[r²SCAN] Pt5Cu2Ge in Pbam: Im ε_inter at ħω = 3 eV = 12, Im ε_inter at ħω = 5 eV = 6.9
[r²SCAN] monoclinic Ag₆InGa₅ in C2/m: Im ε_inter at ħω = 3 eV = 7.5, Im ε_inter at ħω = 5 eV = 4.3
[r2SCAN+rVV10] orthorhombic La₅TeS₄ in Immm: Im ε_inter at ħω = 3 eV = 2.0, Im ε_inter at ħω = 5 eV = 5.6
[r²SCAN] tetragonal Sr₂Rh₃IrGe₄ in P4̄m2: Im ε_inter at ħω = 3 eV = 14, Im ε_inter at ħω = 5 eV = 6.4
[r2SCAN+U] tetragonal CrV₂O₆ in P4₂/mnm: Im ε_inter at ħω = 0.5 eV = 22, Im ε_inter at ħω = 0.75 eV = 14, Im ε_inter at ħω = 1 eV = 9.3, Im ε_inter at ħω = 1.25 eV = 11, Im ε_inter at ħω = 1.5 eV = 6.4, Im ε_inter at ħω = 2 eV = 5.1
[r²SCAN] BaPd3O4 in Pm-3n: Im ε_inter at ħω = 3 eV = 6.2, Im ε_inter at ħω = 5 eV = 4.7
[r²SCAN] tetragonal La₂ScCu₂ in P4/mbm: Im ε_inter at ħω = 0.5 eV = 100, Im ε_inter at ħω = 0.75 eV = 73, Im ε_inter at ħω = 1 eV = 50, Im ε_inter at ħω = 1.25 eV = 37, Im ε_inter at ħω = 1.5 eV = 20, Im ε_inter at ħω = 2 eV = 9.9
[r²SCAN] monoclinic VMo₄ in C2/m: Im ε_inter at ħω = 0.5 eV = 40, Im ε_inter at ħω = 0.75 eV = 30, Im ε_inter at ħω = 1 eV = 40, Im ε_inter at ħω = 1.25 eV = 37, Im ε_inter at ħω = 1.5 eV = 35, Im ε_inter at ħω = 2 eV = 28